{"compound": "isolated neutral Cd–Te diatomic system", "system": "lowest-energy state found, with respect to the isolated atoms", "method": "scalar-relativistic LDA", "remark": "not checked against measurements", "pair potential V(r) at r = 0.35 Å [eV]": 9230.8, "pair potential V(r) at r = 0.4 Å [eV]": 6416.5, "pair potential V(r) at r = 0.45 Å [eV]": 4658.8, "pair potential V(r) at r = 0.5 Å [eV]": 3462.5, "pair potential V(r) at r = 0.6 Å [eV]": 1963.1, "pair potential V(r) at r = 0.7 Å [eV]": 1138.3}
{"compound": "isolated neutral Ru–Tl diatomic system", "system": "lowest-energy state found, with respect to the isolated atoms", "method": "scalar-relativistic CCSD(T)", "remark": "not checked against measurements; lacks spin-orbit coupling, which matters here", "pair potential V(r) at r = 2.2 Å [eV]": -0.242}
{"compound": "isolated neutral Be–B diatomic system", "system": "lowest-energy state found, with respect to the isolated atoms", "method": "scalar-relativistic CCSD(T)", "remark": "not checked against measurements", "pair potential V(r) at r = 0.6 Å [eV]": 47.85, "pair potential V(r) at r = 0.7 Å [eV]": 32.64, "pair potential V(r) at r = 0.8 Å [eV]": 23.05, "pair potential V(r) at r = 0.9 Å [eV]": 16.19, "pair potential V(r) at r = 1 Å [eV]": 11.09, "pair potential V(r) at r = 1.1 Å [eV]": 7.352}
{"compound": "an isolated pair of neutral Na and Ge atoms", "system": "lowest electronic state found, relative to the separate atoms", "method": "scalar-relativistic PBE0", "remark": "not checked against measurements", "pair potential V(r) at r = 0.45 Å [eV]": 958.2, "pair potential V(r) at r = 0.5 Å [eV]": 706.3, "pair potential V(r) at r = 0.6 Å [eV]": 413.5, "pair potential V(r) at r = 0.7 Å [eV]": 251.8, "pair potential V(r) at r = 0.8 Å [eV]": 150.5, "pair potential V(r) at r = 0.9 Å [eV]": 90.93}
{"compound": "isolated neutral Mg–Ge diatomic system", "system": "lowest-energy state found, with respect to the isolated atoms", "method": "scalar-relativistic Hartree-Fock", "remark": "not checked against measurements", "pair potential V(r) at r = 1.8 Å [eV]": 3.648, "pair potential V(r) at r = 2 Å [eV]": 1.227, "pair potential V(r) at r = 2.2 Å [eV]": 0.018, "pair potential V(r) at r = 2.4 Å [eV]": -0.503}
{"compound": "an isolated pair of neutral Ba and Ir atoms", "system": "lowest electronic state found, relative to the separate atoms", "method": "scalar-relativistic LDA", "remark": "not checked against measurements", "pair potential V(r) at r = 0.9 Å [eV]": 523.6, "pair potential V(r) at r = 1 Å [eV]": 323.7, "pair potential V(r) at r = 1.1 Å [eV]": 200.0}
{"compound": "isolated neutral Cl–Cd diatomic system", "system": "lowest-energy state found, with respect to the isolated atoms", "method": "scalar-relativistic PBE0", "remark": "not checked against measurements; the basis may hold a barely bound electron too tightly", "pair potential V(r) at r = 0.45 Å [eV]": 1997.2}
{"compound": "isolated neutral La–Os diatomic system", "system": "lowest-energy state found, with respect to the isolated atoms", "method": "scalar-relativistic r²SCAN", "remark": "not checked against measurements; r2SCAN's free La atom has a configuration that isn't the lowest in CCSD(T); lacks spin-orbit coupling, which matters here", "pair potential V(r) at r = 1.1 Å [eV]": 191.5, "pair potential V(r) at r = 1.2 Å [eV]": 116.1, "pair potential V(r) at r = 1.3 Å [eV]": 69.17, "pair potential V(r) at r = 1.4 Å [eV]": 39.77, "pair potential V(r) at r = 1.5 Å [eV]": 21.25, "pair potential V(r) at r = 1.6 Å [eV]": 9.639}
{"compound": "isolated neutral H–Mo diatomic system", "system": "lowest-energy state found, with respect to the isolated atoms", "method": "scalar-relativistic r²SCAN", "remark": "not checked against measurements", "pair potential V(r) at r = 0.05 Å [eV]": 8004.6, "pair potential V(r) at r = 0.07 Å [eV]": 5011.1, "pair potential V(r) at r = 0.1 Å [eV]": 2934.3, "pair potential V(r) at r = 0.125 Å [eV]": 2036.6, "pair potential V(r) at r = 0.15 Å [eV]": 1478.3, "pair potential V(r) at r = 0.2 Å [eV]": 861.4}
{"compound": "isolated neutral Mn–Rb diatomic system", "system": "lowest-energy state found, with respect to the isolated atoms", "method": "scalar-relativistic ωB97M-V", "remark": "not checked against measurements", "pair potential V(r) at r = 2 Å [eV]": 3.510, "pair potential V(r) at r = 2.2 Å [eV]": 2.223, "pair potential V(r) at r = 2.4 Å [eV]": 1.491, "pair potential V(r) at r = 2.6 Å [eV]": 1.050, "pair potential V(r) at r = 2.8 Å [eV]": 0.794, "pair potential V(r) at r = 3 Å [eV]": 0.421}
{"compound": "isolated neutral Ti–Bi diatomic system", "system": "lowest-energy state found, with respect to the isolated atoms", "method": "scalar-relativistic ωB97M-V", "remark": "not checked against measurements; lacks spin-orbit coupling, which matters here", "pair potential V(r) at r = 1.8 Å [eV]": 7.698, "pair potential V(r) at r = 2 Å [eV]": 2.430, "pair potential V(r) at r = 2.2 Å [eV]": 0.106, "pair potential V(r) at r = 2.4 Å [eV]": -0.854}
{"compound": "isolated neutral P–Y diatomic system", "system": "lowest-energy state found, with respect to the isolated atoms", "method": "scalar-relativistic Hartree-Fock", "remark": "not checked against measurements", "pair potential V(r) at r = 1.1 Å [eV]": 80.63, "pair potential V(r) at r = 1.2 Å [eV]": 53.28, "pair potential V(r) at r = 1.3 Å [eV]": 35.67, "pair potential V(r) at r = 1.4 Å [eV]": 23.83, "pair potential V(r) at r = 1.5 Å [eV]": 15.79, "pair potential V(r) at r = 1.6 Å [eV]": 10.36}
{"compound": "isolated neutral Ti–Cu diatomic system", "system": "lowest-energy state found, with respect to the isolated atoms", "method": "scalar-relativistic MP2", "remark": "not checked against measurements", "pair potential V(r) at r = 1.1 Å [eV]": 44.20, "pair potential V(r) at r = 1.8 Å [eV]": 1.108}
{"compound": "isolated neutral Y–Tc diatomic system", "system": "lowest-energy state found, with respect to the isolated atoms", "method": "scalar-relativistic PBE0", "remark": "not checked against measurements", "pair potential V(r) at r = 0.7 Å [eV]": 820.3, "pair potential V(r) at r = 0.8 Å [eV]": 502.8, "pair potential V(r) at r = 0.9 Å [eV]": 305.2, "pair potential V(r) at r = 1 Å [eV]": 184.0, "pair potential V(r) at r = 1.1 Å [eV]": 111.1, "pair potential V(r) at r = 1.2 Å [eV]": 66.79}
{"compound": "isolated neutral Nb–In diatomic system", "system": "lowest-energy state found, with respect to the isolated atoms", "method": "scalar-relativistic MP2", "remark": "not checked against measurements", "pair potential V(r) at r = 1.5 Å [eV]": 30.24, "pair potential V(r) at r = 1.6 Å [eV]": 20.14, "pair potential V(r) at r = 2 Å [eV]": 2.732, "pair potential V(r) at r = 2.2 Å [eV]": -0.142, "pair potential V(r) at r = 2.4 Å [eV]": -1.354}
{"compound": "an isolated pair of neutral Zn and Mo atoms", "system": "lowest electronic state found, relative to the separate atoms", "method": "scalar-relativistic r²SCAN", "remark": "not checked against measurements", "pair potential V(r) at r = 2.2 Å [eV]": 0.477, "pair potential V(r) at r = 2.4 Å [eV]": -0.171, "pair potential V(r) at r = 2.6 Å [eV]": -0.404}
{"compound": "isolated neutral P–Ti diatomic system", "system": "lowest-energy state found, with respect to the isolated atoms", "method": "scalar-relativistic r²SCAN", "remark": "not checked against measurements; r2SCAN's free Ti atom has a configuration that isn't the lowest in CCSD(T)", "pair potential V(r) at r = 1.4 Å [eV]": 10.03, "pair potential V(r) at r = 1.5 Å [eV]": 5.519, "pair potential V(r) at r = 1.6 Å [eV]": 2.082, "pair potential V(r) at r = 1.8 Å [eV]": -1.635, "pair potential V(r) at r = 2 Å [eV]": -2.821}
{"compound": "an isolated pair of neutral Ga and Y atoms", "system": "lowest electronic state found, relative to the separate atoms", "method": "scalar-relativistic CCSD(T)", "remark": "not checked against measurements", "pair potential V(r) at r = 0.4 Å [eV]": 3662.2, "pair potential V(r) at r = 0.45 Å [eV]": 2607.2, "pair potential V(r) at r = 0.5 Å [eV]": 1914.8, "pair potential V(r) at r = 0.6 Å [eV]": 1066.3, "pair potential V(r) at r = 0.7 Å [eV]": 587.5, "pair potential V(r) at r = 0.8 Å [eV]": 345.9}
{"compound": "isolated neutral Cl–Ni diatomic system", "system": "lowest-energy state found, with respect to the isolated atoms", "method": "scalar-relativistic CCSD(T)", "remark": "not checked against measurements", "pair potential V(r) at r = 0.5 Å [eV]": 910.9, "pair potential V(r) at r = 0.6 Å [eV]": 510.9, "pair potential V(r) at r = 0.7 Å [eV]": 277.5, "pair potential V(r) at r = 0.8 Å [eV]": 156.1, "pair potential V(r) at r = 0.9 Å [eV]": 92.17, "pair potential V(r) at r = 1 Å [eV]": 56.69}
{"compound": "an isolated pair of neutral Ag and Ba atoms", "system": "lowest electronic state found, relative to the separate atoms", "method": "scalar-relativistic r²SCAN", "remark": "not checked against measurements", "pair potential V(r) at r = 2.4 Å [eV]": -0.709, "pair potential V(r) at r = 2.6 Å [eV]": -1.376}
{"compound": "isolated neutral Be–Xe diatomic system", "system": "lowest-energy state found, with respect to the isolated atoms", "method": "scalar-relativistic ωB97M-V", "remark": "not checked against measurements", "pair potential V(r) at r = 0.125 Å [eV]": 9844.2, "pair potential V(r) at r = 0.15 Å [eV]": 7194.9, "pair potential V(r) at r = 0.2 Å [eV]": 4241.0, "pair potential V(r) at r = 0.25 Å [eV]": 2669.9, "pair potential V(r) at r = 0.3 Å [eV]": 1768.7, "pair potential V(r) at r = 0.35 Å [eV]": 1231.9}
{"compound": "isolated neutral Y–Lu diatomic system", "system": "lowest-energy state found, with respect to the isolated atoms", "method": "scalar-relativistic r²SCAN", "remark": "not checked against measurements", "pair potential V(r) at r = 0.35 Å [eV]": 9372.5, "pair potential V(r) at r = 0.4 Å [eV]": 6413.3, "pair potential V(r) at r = 0.45 Å [eV]": 4520.5, "pair potential V(r) at r = 0.5 Å [eV]": 3226.8, "pair potential V(r) at r = 0.6 Å [eV]": 1680.3, "pair potential V(r) at r = 0.7 Å [eV]": 945.4}
{"compound": "isolated neutral Cs–La diatomic system", "system": "lowest-energy state found, with respect to the isolated atoms", "method": "scalar-relativistic r²SCAN", "remark": "not checked against measurements; r2SCAN's free La atom has a configuration that isn't the lowest in CCSD(T)", "pair potential V(r) at r = 1.2 Å [eV]": 171.0, "pair potential V(r) at r = 1.3 Å [eV]": 123.6, "pair potential V(r) at r = 1.4 Å [eV]": 89.71, "pair potential V(r) at r = 1.5 Å [eV]": 64.67, "pair potential V(r) at r = 1.6 Å [eV]": 46.30, "pair potential V(r) at r = 1.8 Å [eV]": 23.59}
{"compound": "an isolated pair of neutral Re and Pt atoms", "system": "lowest electronic state found, relative to the separate atoms", "method": "scalar-relativistic PBE0", "remark": "not checked against measurements", "pair potential V(r) at r = 0.45 Å [eV]": 7682.1, "pair potential V(r) at r = 0.5 Å [eV]": 5380.8, "pair potential V(r) at r = 0.6 Å [eV]": 2731.6, "pair potential V(r) at r = 0.7 Å [eV]": 1499.6, "pair potential V(r) at r = 0.8 Å [eV]": 858.6, "pair potential V(r) at r = 0.9 Å [eV]": 505.3}
{"compound": "isolated neutral Fe–Ag diatomic system", "system": "lowest-energy state found, with respect to the isolated atoms", "method": "scalar-relativistic r²SCAN", "remark": "not checked against measurements", "pair potential V(r) at r = 1.3 Å [eV]": 34.08, "pair potential V(r) at r = 1.4 Å [eV]": 22.15, "pair potential V(r) at r = 1.5 Å [eV]": 13.77, "pair potential V(r) at r = 1.6 Å [eV]": 8.302, "pair potential V(r) at r = 1.8 Å [eV]": 2.492, "pair potential V(r) at r = 2 Å [eV]": -0.011}
{"compound": "an isolated pair of neutral Ne and Cd atoms", "system": "lowest electronic state found, relative to the separate atoms", "method": "scalar-relativistic ωB97M-V", "remark": "not checked against measurements", "pair potential V(r) at r = 1.1 Å [eV]": 56.11, "pair potential V(r) at r = 1.2 Å [eV]": 35.89, "pair potential V(r) at r = 1.3 Å [eV]": 23.02, "pair potential V(r) at r = 1.4 Å [eV]": 14.89, "pair potential V(r) at r = 1.5 Å [eV]": 9.760, "pair potential V(r) at r = 1.6 Å [eV]": 6.496}
{"compound": "isolated neutral Ti–Te diatomic system", "system": "lowest-energy state found, with respect to the isolated atoms", "method": "scalar-relativistic PBE0", "remark": "not checked against measurements", "pair potential V(r) at r = 1.2 Å [eV]": 77.00, "pair potential V(r) at r = 1.3 Å [eV]": 51.19, "pair potential V(r) at r = 1.4 Å [eV]": 34.07, "pair potential V(r) at r = 1.5 Å [eV]": 22.31, "pair potential V(r) at r = 1.6 Å [eV]": 13.90, "pair potential V(r) at r = 1.8 Å [eV]": 3.788}
{"compound": "isolated neutral Mg–V diatomic system", "system": "lowest-energy state found, with respect to the isolated atoms", "method": "scalar-relativistic Hartree-Fock", "remark": "not checked against measurements", "pair potential V(r) at r = 1.6 Å [eV]": 8.350, "pair potential V(r) at r = 1.8 Å [eV]": 4.800, "pair potential V(r) at r = 2 Å [eV]": 2.862, "pair potential V(r) at r = 2.2 Å [eV]": 1.751, "pair potential V(r) at r = 2.4 Å [eV]": 1.103, "pair potential V(r) at r = 2.6 Å [eV]": 0.735}
{"compound": "isolated neutral He–Sb diatomic system", "system": "lowest-energy state found, with respect to the isolated atoms", "method": "scalar-relativistic LDA", "remark": "not checked against measurements", "pair potential V(r) at r = 0.8 Å [eV]": 56.54, "pair potential V(r) at r = 0.9 Å [eV]": 35.67, "pair potential V(r) at r = 1 Å [eV]": 22.61, "pair potential V(r) at r = 1.1 Å [eV]": 14.47, "pair potential V(r) at r = 1.2 Å [eV]": 9.400, "pair potential V(r) at r = 1.3 Å [eV]": 6.244}
{"compound": "an isolated pair of neutral Sc and Mo atoms", "system": "lowest electronic state found, relative to the separate atoms", "method": "scalar-relativistic ωB97M-V", "remark": "not checked against measurements", "pair potential V(r) at r = 2 Å [eV]": -0.667}
{"compound": "isolated neutral Co–Xe diatomic system", "system": "lowest-energy state found, with respect to the isolated atoms", "method": "scalar-relativistic r²SCAN", "remark": "not checked against measurements; r2SCAN's free Co atom has a configuration that isn't the lowest in CCSD(T)", "pair potential V(r) at r = 1 Å [eV]": 158.2, "pair potential V(r) at r = 1.1 Å [eV]": 99.77, "pair potential V(r) at r = 1.2 Å [eV]": 65.15, "pair potential V(r) at r = 1.3 Å [eV]": 42.58, "pair potential V(r) at r = 1.4 Å [eV]": 27.81, "pair potential V(r) at r = 1.5 Å [eV]": 18.07}
{"compound": "isolated neutral Cd–Re diatomic system", "system": "lowest-energy state found, with respect to the isolated atoms", "method": "scalar-relativistic CCSD(T)", "remark": "not checked against measurements; lacks spin-orbit coupling, which matters here", "pair potential V(r) at r = 1.8 Å [eV]": 11.70, "pair potential V(r) at r = 2 Å [eV]": 5.577, "pair potential V(r) at r = 2.2 Å [eV]": 2.603, "pair potential V(r) at r = 2.6 Å [eV]": 0.475, "pair potential V(r) at r = 2.8 Å [eV]": 0.148}